Simulation summary

When AgIrRu2 (space group Pmm2) is calculated with PET-OMAD-S (machine-learned potential), the bulk modulus B_0 is 260 GPa. When GeSi5 (space group P3m1) is calculated with PET-MAD-S 1.6 (machine-learned potential), the bulk modulus B_0 is 85 GPa. We ran SevenNet-0 (machine-learned potential) on TaWMo2P4 (space group Cm) and found that its bulk modulus B_0 is 216 GPa. When ordered InGa0.5Al0.5O3 (space group R3) is calculated with SevenNet-l3i5 (machine-learned potential), the bulk modulus B_0 is 182 GPa. We ran PET-OMat-S (machine-learned potential) on SeY (space group Fm-3m) (fixed YS cell) and found that its bulk modulus B_0 is 132 GPa. Measurements on unstrained SeY (Fm-3m) find a bulk modulus of 82 GPa. We ran DFT-PBE on GeO3Sn (space group R32) and found that its bulk modulus B_0 is 135 GPa. We ran MACE-MPA-0 (machine-learned potential) on N2VZr (space group P-6m2) and found that its bulk modulus B_0 is 215 GPa. We ran DFT-PBEsol on rhombohedral KNbO3 and found that its bulk modulus B_0 is 134 GPa. As measured, KNbO3 (orthorhombic, Amm2) has a bulk modulus of 143 GPa (300 K, isothermal, Murnaghan fit up to 12 GPa, X-ray diffraction under pressure).